DFT results

When Ni4Rh3Zn (space group I4/mmm) is calculated with DFT-r2SCAN, the perceptual lightness L* is 88, the CIE a* is -1, the CIELAB b* is 3 and the C*ab is 3. We ran r²SCAN+rVV10 on HoZrSb (space group I4/mmm) and found that its perceptual lightness L* is 71, its CIE a* is 1, its CIELAB b* is -1 and its C*ab is 1. We ran DFT-r2SCAN on Zr2Ni6Cu (space group C2/m) and found that its perceptual lightness L* is 81, its CIE a* is 3, its CIELAB b* is 3 and its C*ab is 4. We ran DFT-r2SCAN on HfZrCuGe4 (space group Cmcm) and found that its perceptual lightness L* is 79, its CIE a* is 1, its CIELAB b* is 4 and its C*ab is 4.